When Hf$_{5}$TaC$_{4}$ [C2/m] is calculated with r2SCAN, the R(450 nm) is 39 %, the R(550 nm) is 46 %, the R(633 nm) is 49 % and the R(650 nm) is 49 %.
When Ag3Au2In [C2/c] is calculated with r2SCAN, the R(450 nm) is 61 %, the R(550 nm) is 66 %, the R(633 nm) is 73 % and the R(650 nm) is 75 %.
We ran r2SCAN on LaPdAgGe2 [I-4m2] and found that its R(450 nm) is 43 %, its R(550 nm) is 45 %, its R(633 nm) is 46 % and its R(650 nm) is 47 %.
When Cu$_{2}$TeS [R3m] is calculated with r2SCAN, the R(450 nm) is 22 %, the R(550 nm) is 54 %, the R(633 nm) is 74 % and the R(650 nm) is 75 %.
When Ti$_{8}$ON$_{3}$ [C2/m] is calculated with r2SCAN, the R(450 nm) is 46 %, the R(550 nm) is 50 %, the R(633 nm) is 51 % and the R(650 nm) is 50 %.
We ran r2SCAN on Ag3BS4 [Pmn21] and found that its R(450 nm) is 10 %, its R(550 nm) is 11 %, its R(633 nm) is 28 % and its R(650 nm) is 31 %.
When BaPdCuGe$_{2}$ [I$\bar{4}$m2] is calculated with r2SCAN, the R(450 nm) is 47 %, the R(550 nm) is 53 %, the R(633 nm) is 56 % and the R(650 nm) is 58 %.
When Ba2Pt2In3 [C2/m] is calculated with r2SCAN, the R(450 nm) is 45 %, the R(550 nm) is 52 %, the R(633 nm) is 57 % and the R(650 nm) is 57 %.
When Sc$_{6}$PdGa$_{5}$ [Cmmm] is calculated with r2SCAN, the R(450 nm) is 50 %, the R(550 nm) is 53 %, the R(633 nm) is 54 % and the R(650 nm) is 54 %.
We ran r2SCAN on Mo$_{4}$BeB$_{3}$ [Pmm2] and found that its R(450 nm) is 47 %, its R(550 nm) is 51 %, its R(633 nm) is 54 % and its R(650 nm) is 55 %.
We ran r2SCAN on Mg3Zr [P4/nmm] and found that its R(450 nm) is 75 %, its R(550 nm) is 80 %, its R(633 nm) is 79 % and its R(650 nm) is 79 %.
When Y3Mg2Au3Sn [Amm2] is calculated with r2SCAN, the R(450 nm) is 50 %, the R(550 nm) is 55 %, the R(633 nm) is 57 % and the R(650 nm) is 58 %.